At the r²SCAN level, LaOs2B2 (Fddd) shows a net magnetization of 0.00 μB per atom.
According to r2SCANh, Ba1 F4 O3 Ti2 (Fmm2, orthorhombic) has a net magnetization of 0.00 μB per atom.